We ran PET-OMat-S (machine-learned potential) on Sc<sub>6</sub>Zr<sub>2</sub>Ag (space group P-62m) and found that its atomic volume is 23.3 Å^3/atom.
We ran BEEF-vdW on the (010) facet of LaAuZn<sub>2</sub>Si (space group Imm2) (12.7 Å slab) and found that its density of states within about 0.2 eV of the Fermi energy is 0.444 states/eV per atom.
We ran DFT-PBEsol on a V<sub>Pd</sub><sup>×</sup> center (site 3 of 5) in Pd<sub>12</sub>AuSn<sub>3</sub> (space group P4/mmm) (32-atom host supercell) and found that its density of states within about 0.4 eV of the Fermi energy is 0.702 states/eV per atom.
When a Cl<sub>O</sub> center (site 2 of 3) in Ba<sub>3</sub>Ru<sub>2</sub>O<sub>7</sub> (space group I4/mmm) (3.57% Cl-doped) is calculated with hybrid DFT (HSE06), the density of states within about 0.4 eV of the Fermi energy is 0.020 states/eV per atom, the net magnetic moment of the simulation cell (spin only) is 15 Bohr magnetons and the maximum spin magnetic moment on a single atom is 1.268 Bohr magnetons.
When the (11-20) surface of BaHfP2 (space group R-3m) (7.8 Å film) is calculated with HSE12 (remark: doubtful: this k-mesh is coarse for a metal), the valence band maximum below the vacuum level is 3.72 eV.
We ran r2SCAN+SOC on an Au<sub>Ag</sub> center in Zr<sub>5</sub>AgSn<sub>3</sub> (space group P6<sub>3</sub>/mcm) (site fraction 1/4) (remark: doubtful: it includes the strain energy of another functional's geometry) and found that its substitutional energy is -1.01 eV.
When the (110) facet of La<sub>2</sub>PtN<sub>2</sub> (space group I4/mmm) (10.5 Å slab) is calculated with MACE-MPA-0 (machine-learned potential), the surface energy per unit area is 0.58 J m-2.
When a film with its surfaces parallel to the (110) planes of MgScGa (thickness ≈ 9 Å) is calculated with HSE12, the computed lowest direct bandgap is 0.548 eV.
We ran DFT-PBEsol on MgPt<sub>2</sub>Al (space group P4/mmm) and found that its B<sub>0</sub> is 158 GPa.
When a C<sub>N</sub> center (next to 4 Sc and 2 Y) in Y<sub>2</sub>Sc<sub>3</sub>InN<sub>6</sub> (space group P2/m) (site fraction 1/12) is calculated with hybrid DFT (HSE06), the computed largest eigenvalue gap in the neighborhood of the Fermi level is 0.922 eV and the computed E<sub>LUMO</sub> − E<sub>HOMO</sub> is 0.000 eV.
We ran DFT (r2SCAN) on the (100) surface of Ta3Pd (space group Cmmm) (8.6 Å film) and found that its ⟨d<sub>NN</sub>⟩ is 2.714 Å, its vertical distance between the film's topmost and bottommost nuclei is 7.060 Å and its separation of the closest pair of atoms is 2.651 Å.
When Mn substituting for Fe in FePd5Au2 (space group I4/mmm) (1 in 4) is calculated with HISS (remark: doubtful: the cells may be in different spin or electronic states, so their differences needn't come from the stated change), the net magnetic moment of the simulation cell (spin only) is 0.118 Bohr magnetons.
We ran PET-OMAD-S (machine-learned potential) on W substituting for Al in Ti3Al (space group P63/mmc) (1 in 6) and found that its substitutional energy is 1.66 eV.
When the (110) facet of Sc<sub>2</sub>FePt (space group P4/mmm) (6.7 Å slab) is calculated with DFT (r2SCAN), the net magnetic moment μ is 0.40 μB per atom.
When a Be<sub>Li</sub> center (site 2 of 2) in hexagonal lithium peroxide (space group P6<sub>3</sub>/mmc) (site fraction 1/16) is calculated with GAM, the net magnetic moment of the simulation cell (spin only) is 1 Bohr magnetons and the maximum spin magnetic moment on a single atom is 0.394 Bohr magnetons.
We ran DFT-PBEsol on a F<sub>i</sub><sup>×</sup> center in Ba<sub>2</sub>CuWO<sub>6</sub> (space group I4/mmm) (30-atom host supercell) and found that its density of states within about 0.4 eV of the Fermi energy is 0.124 states/eV per atom, its near-E<sub>F</sub> spin polarization is -71.84 %, its net magnetic moment of the simulation cell (spin only) is 1.995 Bohr magnetons and its maximum spin magnetic moment on a single atom is 0.499 Bohr magnetons.
When C substituting for Ge in Si4Sn3Ge (space group P-43m) (1 in 4) is calculated with DFT-PBEsol, the density of states within about 0.4 eV of the Fermi energy is 0.084 states/eV per atom.
When a Vac<sub>V</sub><sup>×</sup> center (site 2 of 4) in V<sub>15</sub>Al (space group Pm-3m) (vanadium-rich, 32 atoms/cell) is calculated with DFT (r2SCAN), the formation energy E<sub>f</sub> is 2.32 eV.
When Gd2Pd4SiGe3 (space group Amm2) is calculated with SevenNet-0 (machine-learned potential), the transverse sound velocity v<sub>t</sub> of the polycrystalline aggregate is 1.665 km s⁻¹ and the elastic-constant Debye temperature T<sub>D</sub> is 212.0 K.
When a film with its surfaces parallel to the (0001) planes of Mg<sub>6</sub>Ir<sub>2</sub>Rh (film thickness ~8 Å, plane indexed on the ordered lattice, In replacing the outermost Mg atoms) is calculated with PBEsol+DMFT, the largest long-lived d-shell local moment in the paramagnetic state is 0.039 Bohr magnetons, the largest instantaneous d-shell magnetic moment is 0.932 Bohr magnetons and the quasiparticle mass renormalization is 1.023.
We ran OFR2 on Ti3FeRh2 (space group P4/mmm) and found that its density of states within about 0.2 eV of the Fermi energy is 0.867 states/eV per atom.
When the (110) facet of Cu<sub>2</sub>CdSiS<sub>2</sub>Te<sub>2</sub> (space group Fmm2) (14.4 Å slab) is calculated with DFT (r2SCAN), the ⟨d<sub>NN</sub>⟩ is 2.318 Å, the vertical distance between the film's topmost and bottommost nuclei is 14.46 Å and the separation of the closest pair of atoms is 2.069 Å.
When BaSc<sub>2</sub>S<sub>3</sub> (space group P-3m1) is calculated with r2SCAN+SOC, the E<sub>form</sub> is -2.17 eV/atom.
We ran DFT-PBEsol on a neutral H interstitial in GdAgCu4 (space group F-43m) (24-atom cell, from the pure elements) and found that its formation energy E<sub>f</sub> is 0.07 eV.
We ran MACE-MPA-0 (machine-learned potential) on Ca<sub>2</sub>Pb<sub>2</sub>Te<sub>3</sub>S (space group I4/mmm) and found that its elastic-constant Debye temperature T<sub>D</sub> is 203.6 K.
We ran r2SCAN+rVV10 on a V<sub>Ge</sub><sup>×</sup> center (site 2 of 4) in Co<sub>3</sub>NiGe<sub>8</sub> (space group C2) (36-atom host supercell) and found that its density of states within about 0.4 eV of the Fermi energy is 0.401 states/eV per atom.
When an Al<sub>Ge</sub> center (site 4 of 5) in ordered Ge<sub>0.9375</sub>Si<sub>0.0625</sub> (space group Fmm2) (site fraction 1/30) is calculated with AM05 (remark: doubtful: it includes the strain energy of another functional's geometry), the substitutional energy is 0.43 eV.
We ran DFT (LDA) on the (010) facet of CaTi<sub>2</sub>N<sub>3</sub> (space group Immm) (8.3 Å slab) and found that its computed band gap E<sub>g</sub> is 0.00 eV.
When the (110) facet of TiNb<sub>2</sub>CN<sub>2</sub> (space group I4/mmm) (6.5 Å slab) is calculated with HISS, the computed band gap E<sub>g</sub> is 0.00 eV.
When an In<sub>Al</sub><sup>×</sup> center (site 2 of 3) in Ba<sub>2</sub>AuIn<sub>3</sub>Al<sub>4</sub> (space group P-4m2) (pure-element reservoirs, 30-atom supercell) is calculated with DFT-PBEsol, the formation energy E<sub>f</sub> is -0.19 eV.
When a Li<sub>Si</sub> center in Ir<sub>2</sub>Si (space group Pnma) (site fraction 1/8) is calculated with DFT (r2SCAN), the density of states within about 0.4 eV of the Fermi energy is 0.442 states/eV per atom.
We ran MACE-MPA-0 (machine-learned potential) on the (10-11) facet of Ni<sub>4</sub>Zn (space group R-3m) (6.5 Å slab) and found that its surface energy per unit area is 2.17 J m-2.